r2SCAN on rescaled PBEsol geometries gives a freestanding 0.49-nm-thick (110)-oriented thin film of Ni (Fm-3m, No. 225) (4-atomic-layer-thick film) (remark: this method missed its lab check on elements' work functions) a work function of 4.21 eV.
rev-vdW-DF2//r2SCAN+rVV10 gives initially bare Al(100), after adsorbing 12.6 S per nm² (1.27 nm² cell) (remark: a rebuilt layer, which a real surface needn't reach; r2SCAN+rVV10 missed its lab check on level shifts) a work function of 5.26 eV and a change in work function from the unmodified surface of 0.82 eV.
rev-vdW-DF2 predicts that an adlayer of IrCp on Ir(100) (slab area 1.86 × 10⁻¹⁴ cm² per cell) has a work function (0.5 per nm²) of 5.01 eV, a mean Bader charge per adsorbate (0.5 per nm²) of 0.31 e, a work function (1.1 per nm²) of 4.47 eV, a mean Bader charge per adsorbate (1.1 per nm²) of 0.25 e, a work function (1.6 per nm²) of 4.18 eV and a mean Bader charge per adsorbate (1.6 per nm²) of 0.19 e.
RPBE on rescaled r2SCAN geometries predicts that a free-standing 1.24 nm thick (10-10) film of Ta2N (P-3m1) (14 atomic layers, both faces Ta-terminated and cut 0.89 Å above the next Ta layer) (remark: this method missed its lab check on elements' work functions) has a work function of 4.09 eV.
r2SCAN+rVV10 gives Ag(111) slab, initially bare, with Br surface coverage of 1.2 atoms per square nanometre (periodic surface cell, 0.86 nm² in area) (remark: this method missed its lab check on level shifts) a work function of 4.83 eV and a change in work function from the unmodified surface of 0.32 eV.
r2SCAN gives a freestanding 1.42-nm-thick (001)-oriented thin film of Os2Al3 (I4/mmm, No. 139) (slab of 10 atomic layers cleaved to leave Al 1.26 Å above the underlying Os plane on each face) (remark: this method missed its lab check on elements' work functions) a work function of 3.23 eV.
r2SCAN+rVV10 gives a rearranged form of bare C54-TiSi2(001), after adsorbing 5.1 N per nm² (1.57 nm² cell) (remark: a rebuilt layer, which a real surface needn't reach) a work function of 4.52 eV and a change in work function from the unmodified surface of 0.02 eV.
rev-vdW-DF2 predicts that the atomic-H-covered Al/Cu-terminated η2-CuAl(001) surface (axes b < c < a) (slab area 1.23 × 10⁻¹⁴ cm² per cell) (remark: the surface itself rearranges) has a work function (20.3 per nm²) of 5.25 eV and a mean Bader charge per adsorbate (20.3 per nm²) of -0.61 e.
r2SCAN gives a freestanding 1.78-nm-thick (111)-oriented thin film of OsSi (Pm-3m, No. 221) (21 atomic planes, top and bottom surfaces terminated by silicon) (remark: this method missed its lab check on elements' work functions) a work function of 5.12 eV.
RPBE on rescaled PBEsol geometries predicts that a freestanding 1.1-nm-thick (11-20)-oriented thin film of Co (P6_3/mmc, No. 194) (9-atomic-layer-thick film) (remark: this method missed its lab check on elements' work functions) has a work function of 4.27 eV.
PBEsol on rescaled r2SCAN geometries gives a free-standing 0.59 nm diameter [2-1-10] nanowire of NbSi2 (P6222) (9 atoms per repeat, as Nb3Si6) (remark: this method missed its lab check on elements' work functions; partly reconstructed from the ideal cut) a work function of 4.17 eV.
r2SCAN+rVV10 gives initially clean ZrN(100) with 1.2 nm⁻² of N replaced, each by 3 Cl (periodic surface cell, 0.84 nm² in area) a work function of 4.49 eV and a change in work function from the unmodified surface of 2.20 eV.